DFT results

1. CuAl2AsSe2 (F222): vdW-DF-C09 hole effective mass mh* harmonically averaged over directions 0.343 mₑ
2. Ga2Te4S (C2/m): r2SCAN+D3(BJ) hole effective mass mh* harmonically averaged over directions 0.276 mₑ, polycrystalline shear modulus in the Voigt-Reuss-Hill approximation 15.04 GPa, E_VRH 36.79 GPa, ν (Hill average) 0.223
3. MgAsP (Pna2_1): GLLB-SC (remark: doubtful) hole effective mass mh* harmonically averaged over directions 1.046 mₑ
4. hexagonal YGaO3 (P6_3cm): DFT (PBEsol) (remark: doubtful) hole effective mass mh* harmonically averaged over directions 3.047 mₑ
5. Mg2MnBr6 (P-31m): rVV10 (remark: doubtful) hole effective mass mh* harmonically averaged over directions 1.180 mₑ
6. CaTl2I4 (C2/m): TM hole effective mass mh* harmonically averaged over directions 0.534 mₑ
7. LuScC3N6 (R3): DFT-LDA hole effective mass mh* harmonically averaged over directions 1.041 mₑ
8. K2MgGeS4 (C2): WC hole effective mass mh* harmonically averaged over directions 1.747 mₑ
9. HfZr2S3Se3 (R3), 2D form, 1 ML: r2SCAN+D3(BJ) hole effective mass mh* harmonically averaged over directions 0.229 mₑ
10. LuCuO2 (R-3m): r2SCAN+rVV10 (remark: doubtful) hole effective mass mh* harmonically averaged over directions 2.106 mₑ
11. AgBSe2 (I-42d): MS1 hole effective mass mh* harmonically averaged over directions 0.661 mₑ
12. K4Ba4Hg4Bi3Sb (P-43m): r2SCAN+D3(BJ) hole effective mass mh* harmonically averaged over directions 0.311 mₑ